DFT results

DFT (PBEsol) gives tetragonal NiPd$_2$Sn (P4/nmm, #129) a density ρ of 11.07 g/cm³, a ⟨d$_{NN}$⟩ of 2.660 Å, a cell parameter a of 4.011 Å, a lattice constant c of 7.275 Å and a first-shell ⟨d⟩ at the Pd site of 2.804 Å.
GLLB-SC gives Cs3Rb2CuBiSb (R3m) (at 2 GPa) a calculated minimum direct band gap of 2.895 eV.